| compound | symmetry | system | method | work function [eV] |
|---|---|---|---|---|
| Sc4Bi3Se | R-3m | (01-15) surface | DFT-r2SCAN | 3.85 |
| TcHfB₂ | #62 | (301) face | DFT-r2SCAN | 4.17 |
| SrAg4Cd | P-6m2 | (11-20) surface | DFT-PBEsol | 3.73 |
| L21 TiFe₂Si | - | (110) face, without spin polarization | r2SCAN+rVV10 | 4.51 |
| A15 SnTa₃ | - | (210) face | DFT-r2SCAN | 4.32 |
| RuGa2 | Fddd | (131) surface | DFT-r2SCAN | 4.63 |
| Co₂B | #140 | (112) face | DFT-r2SCAN | 4.46 |
| GaNi₂Y₄Ge₄ | #12 | (100) face, without spin polarization | DFT-r2SCAN | 4.18 |
| CuTi₄O₂ | #166 | (101̄4) face | DFT-r2SCAN | 3.56 |
| AlPt₃ | #221 | (111) face | DFT-r2SCAN | 5.09 |
| Ta3Nb7 | C2/m | (510) surface | DFT-r2SCAN | 4.65 |
| SrPdPb | Pnma | (110) surface | DFT-r2SCAN | 3.23 |
| MnAu4 | I4/m | (110) surface | DFT-r2SCAN | 4.88 |
| V₅Ge₃ | #140 | (001) face | DFT-r2SCAN | 4.01 |
| Al₄Ga₄Mn₄Sc | #139 | (110) face | DFT-r2SCAN | 4.11 |
| TlDy₃S | #62 | (102) face | r2SCAN+rVV10 | 3.69 |